Computed values

1. bare Ru(0001), reaction thiophene → C4H4S* (with its ring open), 1.01 nm² cell, gas at 10 Pa: transition-state theory on rev-vdW-DF2//r2SCAN+rVV10 (remark: this method missed its lab check on sticking probabilities) Arrhenius activation energy of the reaction from the adsorbed state (250 °C) 0.18 eV, log10 of the rate constant of the reaction from the adsorbed state in s⁻¹ (250 °C) 11.8, log10 of the reverse rate constant in s⁻¹ (250 °C) 1.9, log10 of the reaction probability per collision (250 °C) 0.0
2. CH3OH(ad) on a Rh(111) slab preloaded with 1.9 acac ligands per nm², 1.57 nm² cell, acac: acetylacetonate: optB88-vdW//rev-vdW-DF2 (remark: the same calculation in rev-vdW-DF2 missed its lab check on clean surfaces) adsorption energy (negative if bound) -1.04 eV
3. Al2Cl6 adsorbed on bare Cu(111), coverage 1.14 per nm², intact: r2SCAN+rVV10 (remark: partly dissociated, with a bond stretched by over 18%; at best metastable, as a reacted form is lower in r2SCAN+rVV10) deformation energy of the surface 0.12 eV, deformation energy of the adsorbate 2.84 eV, interaction energy of the deformed adsorbate and surface -4.63 eV, nonlocal dispersion term of the adsorption energy -0.81 eV
4. splitting of a free AlOI molecule into neutral AlI and O fragments: PBE0-D3(BJ)//ωB97X-D3(BJ) (remark: not checked against measurements) bond dissociation energy at 0 K 4.25 eV